{"compound": "Sr2Pd2Ag", "space_group": "P4/mbm", "method": "DFT (PBEsol)", "energy of formation [eV per atom]": -0.4}
{"compound": "Ni6AuAg3InSn", "space_group": "P3m1", "method": "r2SCAN meta-GGA", "energy of formation [eV per atom]": 0.1}
{"compound": "MgNbCo2", "space_group": "Fm-3m", "method": "DFT-LDA", "remark": "doubtful: it includes the strain energy of another functional's geometry", "energy of formation [eV per atom]": -0.1}
{"compound": "TaNb2As", "space_group": "I-4", "method": "PET-OMAD-S (machine-learned potential)", "energy of formation [eV per atom]": -0.4}
{"compound": "TiNi2Si6", "space_group": "P-3m1", "method": "TM", "remark": "doubtful: it includes the strain energy of another functional's geometry", "energy of formation [eV per atom]": -0.4}
{"compound": "Zr5Ru4Cu", "space_group": "P4/mmm", "method": "HSE06 hybrid DFT", "remark": "doubtful: it includes the strain energy of another functional's geometry", "energy of formation [eV per atom]": -0.7}
{"compound": "MoRu2Si", "space_group": "P4/mmm", "method": "r2SCAN meta-GGA", "energy of formation [eV per atom]": -0.4}
{"compound": "Pb3SeSTe", "space_group": "C2/c", "method": "r2SCAN meta-GGA", "energy of formation [eV per atom]": -0.6}
{"compound": "Sr4Ag", "space_group": "Fdd2", "method": "r2SCAN meta-GGA", "energy of formation [eV per atom]": -0.1}
{"compound": "alpha-triniobium octabromide", "system": "two-dimensional crystal, 1-layer", "method": "rVV10", "energy of formation [eV per atom]": -1.1}
{"compound": "K2RuOsO2Cl8", "space_group": "P-1", "method": "r2SCAN+D3(BJ)", "energy of formation [eV per atom]": -1.2}
{"compound": "Sr2ScZrO6", "space_group": "P2_1/c", "method": "r2SCAN meta-GGA", "energy of formation [eV per atom]": -3.3}